Simulation summary

| Formula | Space group | Case | Theory | Remark | net magnetization [Bohr magnetons per atom] | experiment |
|---|---|---|---|---|---|---|
| CuFeOTe | P4/nmm, no. 129 | - | GGA-PBE | - | 0.9 | - |
| Sr₂HfRuO₆ | I4/m, no. 87 | - | AM05 | - | 0.2 | - |
| MnAu₂Al | Fm3̄m, no. 225 | - | PBE+SOC | - | 1.0 | saturation moment per atom = 1.05 μB (L2_1) |
| Ruddlesden–Popper Sr₃Co₂O₅Cl₂ | - | -1.5% uniaxial strain along [110] | r2SCAN meta-GGA | doubtful | 0.6 | - |